{"compound": "alpha-samarium metaborate", "method": "HSE", "remark": "4f levels left out", "calculated smallest direct gap [eV]": 7.55}
{"compound": "SnHg2GeP4", "space_group": "I-4", "method": "r2SCANh", "calculated smallest direct gap [eV]": 0.68, "calculated E_gap with SO coupling [eV]": 0.67, "ρ_calc [g/cm³]": 6.28, "decomposition energy (negative if stable) [meV/atom]": 10}